Crystal, Symmetry, Case, Theory, Remark, Result
amorphous Si3N4 surface with 4.3 F/nm² and 4.3 NH/nm², -, "etch step F2(g) → F (on a further H) + F (on a further N), with the surface's N-H parted, which frees HF (the first reaction of F2 near the Si-N back bond of (*N)3SiF), at a site with one N that starts bonded to Si at 1.74, Si at 1.77 and Si at 1.79 Å, 1.16 nm² cell", r2SCAN+rVV10, "not checked against measurements; its edge-sharing tetrahedra may be unusually reactive; one patch of a glass that a learned potential made; one site of one small amorphous model; the surface is metastable, as it has a lower form", reaction energy from separated reactants to product -2.04 eV
gaseous CrOF2, -, name: difluorooxochromium, ωB97M-V without VV10//ωB97X-D3(BJ), not checked against measurements, static isotropic electronic polarizability α_iso 4.80 Å^3
amorphous phase of InGaZnO4 (3 K/ps quench), -, "H atom (neighbours Zn at 1.66 Å (which has 3 O), Zn at 1.76 Å (4 O); nearest O at 2.66 and 2.73 Å) at an O vacancy holding one H (charge -1; as H on metal; the missing O was bonded to 1 In, 1 Ga and 1 Zn; nearest metals In at 1.7 Å, Ga at 1.8 Å, Zn at 2.1 Å, Zn at 2.8 Å and Ga at 3.1 Å)", LAK on r2SCAN geometries, "such values missed their lab check, which had only other elements; a learned potential made the glass; metals trap two of the electrons, and in HSE06 such forms are almost never as stable as charge +1", ²H QCC (C_Q) -0.042 MHz; quadrupolar asymmetry 0.79
the reaction SiH3Br* → SiH3* + Br* on Mo(110), -, -, rev-vdW-DF2, "this method missed its lab check; it probably has a faster way to split; no saddle, as the path falls straight to the products", "top of the proposed energy profile, referenced to the adsorbed reactant 0.07 eV; energy of the highest point on the proposed path relative to the gas-phase reactant -2.47 eV"
(111) face of germanium capped with chlorine atoms, -, "reaction AsH3(g) + Cl* → AsH2* + HCl(g) (exchange with a surface group; the two bonds swap partners) at a surface Ge atom, 1.25 nm² simulation cell", RPBE//r2SCAN+rVV10, not checked against measurements, E_a from the adsorbed state 2.39 eV; TS energy vs. separated reactants 2.45 eV; backward barrier from the adsorbed products 2.34 eV; overall energy barrier including desorption (largest rise from any state to a later one) 2.45 eV
H2O adsorbed on OH-terminated amorphous Ta2O5 (4.7 OH nm⁻²), -, "intact molecule, surface coverage 0.79 nm^-2", r2SCAN+rVV10, "one small patch, and a learned potential made the glass; the surface is metastable, as it has a lower form", E_def(surface) 0.66 eV; E(adsorbate in adsorbed geometry) − E(relaxed free adsorbate) 0.02 eV; interaction energy of the deformed adsorbate and surface -1.50 eV; nonlocal correlation contribution to the adsorption energy (dispersion) -0.12 eV; change in zero-point energy upon adsorption 0.11 eV; largest harmonic wavenumber of the adsorbed species 3827 cm⁻¹
H_i⁺ bonded to O at the 180° domain boundary on the (010) plane in polar Pca2₁ HfO2, -, "wall without tetragonal-mode reversal or polar-layer shift, moving with O kept inside its metal tetrahedron, one q = +1 defect per 53 Å² of wall, located at (0.25, 0.25, 0.25) in the non-polar parent cell, 4-fold O site", HSE06 on r2SCAN+rVV10 geometries, not checked against measurements, E_b of the pristine domain wall (same wall area) 0.254 eV
α-Al2O3, R-3c, "C on O's site next to interstitial H, in its lowest form at each charge", r²SCAN, not checked against measurements, V_rel (q = 0) 6.5 Å^3
gas-phase DEA reaction IrH2Cl2 + e⁻ → IrH2Cl + Cl⁻, -, -, B2GP-PLYP-D3(BJ)//ωB97X-D3(BJ), not checked against measurements, thermochemical onset at 0 K -0.11 eV
amorphous 1:2:1 indium-gallium-zinc oxide, -, "O atom (bonded to 2 In and 1 Zn; 3.26 Å from the defect) at an O vacancy (charge 0; the missing O was bonded to 3 Ga; nearest metals Ga at 1.6 Å, Ga at 1.6 Å, Ga at 2.4 Å, Ga at 3.2 Å and Zn at 3.4 Å)", HSE06 on r2SCAN geometries, such values missed their lab check; a learned potential made the glass, ¹⁷O quadrupolar coupling constant C_Q 5.68 MHz
Mg_Ti–V_O defect dipole at a (100) 180° ferroelectric domain wall in tetragonal PbTiO3, -, "SrTiO3 epitaxial constraint on a and b, wall area per complex 65 Å², charge state 0, constituents at (0.5, 0.5, 0.5) and (0.5, 0.5, 0) in the nonpolar reference structure, wall forced to stay flat as it advances", PBEsol on r2SCAN+rVV10 geometries, not checked against measurements, E_b of the pristine domain wall (same wall area) 0.317 eV
Zr, P6_3/mmc, "H–vacancy complex, H adjacent to 3 Zr, relative to the vacancy-free host and H2 gas", PBEsol on rescaled r2SCAN geometries, not checked against measurements, heat of solution without zero-point correction 1.39 eV; zero-point-corrected dissolution energy (zero-point term from r²SCAN) 1.46 eV
the reaction OSiO* → SiO* + O* on Si-terminated IrSi(011) (axes b < a < c), -, -, rev-vdW-DF2, -, O-Si bond length in the transition state (breaking bond) 4.20 Å; modulus of the imaginary harmonic frequency of the transition structure on a rigid slab 68 cm⁻¹; q_Bader(ads) at the TS -1.44 e; ΔZPE‡ (forward) -0.04 eV
gaseous Y(NH2)2, -, name: diamidoyttrium, ωB97M-V//ωB97X-D3(BJ), not checked against measurements, IP_vert 5.48 eV; adiabatic ionisation energy 5.41 eV; vertical electron affinity 0.69 eV; EA (adiabatic) 0.76 eV; vertical detachment energy (VDE) of the anion 0.75 eV
HfO2, Pca21, "vacancy of Hf, charge -3, spin 1/2, about C1 symmetry, nucleus: Hf with 7 O at 2.00 to 2.31 Å, 4.15 Å from the atom with the most spin", r2SCAN on HSE06 geometries, this charge is never the stable one; the electron may be partly the host's own, ∫(ρ↑ − ρ↓) dV over the atom's Voronoi cell 0.007 electrons
isolated I⁰–Tl⁰ atom pair, -, "lowest-lying state found, measured from the free-atom dissociation limit", scalar-relativistic Hartree-Fock, "not checked against measurements; lacks spin-orbit coupling, which matters here", interatomic potential at 2 Å 5.183 eV; interatomic potential at 2.2 Å 0.864 eV; interatomic potential at 2.4 Å -1.230 eV